Q: What does r²SCAN give for Ag8Au2Ga (space group C2/m, monoclinic)?
A: The EFG tensor eigenvalue V_zz for Au is 2.80 ×10²¹ V/m², the Au-site field-gradient asymmetry parameter is 0.57, the modulus of the gold nuclear quadrupole coupling e²Qq/h is 37.0 MHz and the highest pure quadrupole resonance frequency of gold is 19.5 MHz.

Task: estimate the r²SCAN result for the 189Os Mössbauer effect in RbCrOsO6 (space group P312, trigonal).
Answer: Os Mössbauer quadrupole coupling constant e²qQ 6.30 mm/s, EFG tensor eigenvalue V_zz for Os 8.84 ×10²¹ V/m² and Os-site field-gradient asymmetry parameter 0.32

Task: estimate the r²SCAN result for Zn4OS3 (space group P-43m) (remark: signs depend on the cell's orientation).
Answer: r41^el -0.12 pm/V

Q: What does r²SCAN give for Sc6CSb2 (space group Fm-3m, cubic)?
A: The magnetic Curie temperature is 258 K.